According to r²SCAN, H diffusion along the Σ13 (320)[001] symmetric tilt grain boundary in fcc Cu (remark: this method missed its lab check) has a total activation energy for diffusion along [001] of 0.22 eV, a total activation energy for diffusion along [2-30] of 0.62 eV, an activation energy in the easiest direction minus the bulk value of -0.15 eV and an activation energy of the triple product sδD_gb minus that of bulk diffusion (easiest direction) of -0.40 eV.
At the PBEsol level, N diffusion along the coincidence interface of Cu(111) with N-terminated wurtzite AlN(000-1) (commensurate 13:9 interface supercell, rotated 13.9°, AlN strained -2.2%/-2.2%) (remark: the same calculation in r2SCAN missed its lab check; an idealized interface; the cell's two interfaces act on each other across the thin layer) shows a total activation energy for diffusion along [-101] of 0.60 eV, a total activation energy for diffusion along [1-21] of 0.60 eV, an activation energy in the easiest direction minus the bulk value of -0.48 eV and an activation energy of the triple product sδD_gb minus that of bulk diffusion (easiest direction) of -1.04 eV.
According to r²SCAN, N diffusion along the coincidence interface of Mo(110) with N-terminated TiN(111) (commensurate 14:13 interface supercell, rotated 0.8°, TiN strained 0.2%/-2.7%) (remark: this method missed its lab check; an idealized interface) has a total activation energy for diffusion along [-111] of 2.24 eV, a total activation energy for diffusion along [1-12] of 2.24 eV, an activation energy in the easiest direction minus the bulk value of 1.44 eV and an activation energy of the triple product sδD_gb minus that of bulk diffusion (easiest direction) of -0.43 eV.
At the PBEsol level, F diffusion along the Σ9 (221)[1-10] symmetric tilt grain boundary in fcc Ir (remark: the same calculation in r2SCAN missed its lab check) shows a total activation energy for diffusion along [1-10] of 1.18 eV, a total activation energy for diffusion along [11-4] of 3.47 eV, an activation energy in the easiest direction minus the bulk value of -2.09 eV and an activation energy of the triple product sδD_gb minus that of bulk diffusion (easiest direction) of -3.83 eV.
According to RPBE+D4, N diffusion along the coincidence interface of Ir(111) with two sheets of graphene (cell matching 13:16, misorientation 13.9°, strain on graphene -0.5%/-0.5%) (remark: the same calculation in r2SCAN missed its lab check; an idealized interface) has a total activation energy for diffusion along [-101] of 0.91 eV, a total activation energy for diffusion along [1-21] of 0.91 eV, an activation energy in the easiest direction minus the bulk value of -1.20 eV and an activation energy of the triple product sδD_gb minus that of bulk diffusion (easiest direction) of -4.43 eV.
According to RPBE, Pt diffusing along the (11-21)[1-100] STGB of hcp Ru (remark: the same calculation in r2SCAN missed its lab check) has a total activation energy for diffusion along [1-100] of 3.05 eV, a total activation energy for diffusion along [11-2-6] of 3.05 eV, an activation energy in the easiest direction minus the bulk value of -1.63 eV and an activation energy of the triple product sδD_gb minus that of bulk diffusion (easiest direction) of -1.76 eV.
At the PBEsol level, intergranular diffusion of B along the Σ9 (114)[1-10] symmetric tilt boundary in bcc Mo (remark: the same calculation in r2SCAN missed its lab check) shows a total activation energy for diffusion along [1-10] of 1.93 eV, a total activation energy for diffusion along [22-1] of 3.62 eV, an activation energy in the easiest direction minus the bulk value of 0.69 eV and an activation energy of the triple product sδD_gb minus that of bulk diffusion (easiest direction) of -2.78 eV.
According to RPBE, B diffusion along the coincidence interface of Mo(110) with β-Si3N4(0001) (commensurate 15:2 interface supercell, rotated 19.5°, Si3N4 strained 3.6%/1.5%) (remark: the same calculation in r2SCAN missed its lab check; an idealized interface; some host atoms leave their sites in the lowest form) has a total activation energy for diffusion along [-111] of 2.09 eV, a total activation energy for diffusion along [1-12] of 1.80 eV, an activation energy in the easiest direction minus the bulk value of 0.60 eV and an activation energy of the triple product sδD_gb minus that of bulk diffusion (easiest direction) of -1.40 eV.
At the RPBE level, Co migration along the Σ5 (310)[001] symmetric tilt grain boundary in fcc Rh (remark: the same calculation in r2SCAN missed its lab check; may depend on the cell's width) shows a total activation energy for diffusion along [001] of 1.82 eV, a total activation energy for diffusion along [1-30] of 1.42 eV, an activation energy in the easiest direction minus the bulk value of -1.79 eV and an activation energy of the triple product sδD_gb minus that of bulk diffusion (easiest direction) of -1.92 eV.
At the RPBE level, Pt diffusion along the coincidence-site-lattice interface between Ru(0001) and Ti-terminated TiN(111) (commensurate 16:13 interface supercell, rotated 13.9°, TiN strained 0.3%/0.3%) (remark: the same calculation in r2SCAN missed its lab check; an idealized interface) shows a total activation energy for diffusion along [2-1-10] of 3.74 eV, a total activation energy for diffusion along [01-10] of 3.74 eV, an activation energy in the easiest direction minus the bulk value of -0.95 eV and an activation energy of the triple product sδD_gb minus that of bulk diffusion (easiest direction) of -1.57 eV.
At the RPBE level, F diffusion along the coincidence interface of Cu(111) with N-terminated TiN(111) (matched at 4:3 surface cells, rotated by 30°, TiN strained by -2.4% and -2.4%) (remark: the same calculation in r2SCAN missed its lab check; an idealized interface) shows a total activation energy for diffusion along [-101] of 0.57 eV and a total activation energy for diffusion along [1-21] of 0.57 eV.
At the r²SCAN level, diffusion of carbon along a Σ7 (321)[-111] symmetrical tilt grain boundary in face-centered cubic gold (remark: this method missed its lab check) shows a total activation energy for diffusion along [-111] of 0.67 eV, a total activation energy for diffusion along [1-45] of 0.68 eV, an activation energy in the easiest direction minus the bulk value of 0.14 eV and an activation energy of the triple product sδD_gb minus that of bulk diffusion (easiest direction) of -0.62 eV.
At the PBEsol level, Ta diffusion along the coincidence interface of Rh(111) with O-terminated α-quartz SiO2(0001) (commensurate 13:4 interface supercell, rotated 13.9°, SiO2 strained -1.5%/-1.5%) (remark: the same calculation in r2SCAN missed its lab check; an idealized interface; metastable, as the host can rebuild around the defect) shows a total activation energy for diffusion along [-101] of 3.49 eV, a total activation energy for diffusion along [1-21] of 3.49 eV, an activation energy in the easiest direction minus the bulk value of -0.57 eV and an activation energy of the triple product sδD_gb minus that of bulk diffusion (easiest direction) of -2.82 eV.
According to r²SCAN, Cu diffusion along the coincidence interface of Ru(0001) with O-terminated α-quartz SiO2(0001) (commensurate 13:4 interface supercell, rotated 13.9°, SiO2 strained -0.9%/-0.9%) (remark: this method missed its lab check; an idealized interface) has a total activation energy for diffusion along [2-1-10] of 1.06 eV, a total activation energy for diffusion along [01-10] of 1.06 eV, an activation energy in the easiest direction minus the bulk value of -3.69 eV and an activation energy of the triple product sδD_gb minus that of bulk diffusion (easiest direction) of -4.63 eV.
At the RPBE level, W diffusion along the coincidence interface of Rh(111) with Al-terminated α-Al2O3(0001) (commensurate 3:1 interface supercell, rotated 30°, Al2O3 strained -2.2%/-2.2%) (remark: the same calculation in r2SCAN missed its lab check; an idealized interface; the cell's two interfaces act on each other across the thin layer) shows a total activation energy for diffusion along [-101] of 2.91 eV, a total activation energy for diffusion along [1-21] of 2.91 eV, an activation energy in the easiest direction minus the bulk value of -0.99 eV and an activation energy of the triple product sδD_gb minus that of bulk diffusion (easiest direction) of -1.31 eV.
At the r²SCAN level, C diffusion along the coincidence-site-lattice interface between Cu(111) and Mo(110) (10:8 lattice match, 5.3° rotation, strains of 0.3% and -1.7% in Mo) (remark: this method missed its lab check; an idealized interface) shows a total activation energy for diffusion along [-101] of 1.13 eV, a total activation energy for diffusion along [1-21] of 1.44 eV, an activation energy in the easiest direction minus the bulk value of -0.03 eV and an activation energy of the triple product sδD_gb minus that of bulk diffusion (easiest direction) of -2.03 eV.